Formula, Symmetry, Case, Theory, DOS within ~0.4 eV of E_F [states/eV per atom]
Hf₆NO, No. 163, "S substitutional on N (S_{N}), 1 in every 4 substituted", r²SCAN, 0.507